unsupported 4-cation-layer (001) slab cleaved from ferroelectric o-ZrO2 (Pca21), polar axis c, with 1 × (OH⁻ added on the positive face and H⁺ added on the negative face) per 27 Å² cell; LDA on r2SCAN+rVV10 geometries (remark: not checked against measurements; rough, as the bare film leaves this phase); energy of reaction of the pristine film with H2O, per charge pair formed on its faces (negative if exothermic) -1.587 eV
free-standing (112) slab of tetragonal (P42/nmc) HfO2 with 8 cation layers, indexed on a 3.6 × 3.6 × 5.2 Å cell, with 5 H2O taken up on each face per 36 Å² cell; r2SCAN on r2SCAN+rVV10 geometries (remark: the same calculation in r2SCAN+rVV10 missed its lab check; the film left that phase as it relaxed, and what it became depends on the search); reaction energy per H2O taken up by the bare film (negative if exothermic) -1.377 eV
a free-standing (011) film of 8 cation layers cut from polar orthorhombic (Pca21) Hf0.5Zr0.5O2, polar axis c, Hf and Zr in alternate planes, with 4 H2O taken up on each face per 37 Å² cell; r2SCAN+rVV10 (remark: this method missed its lab check; includes the effect of the field from its faces' net charge; rough, as the bare film leaves this phase); reaction energy per H2O taken up by the bare film (negative if exothermic) -1.162 eV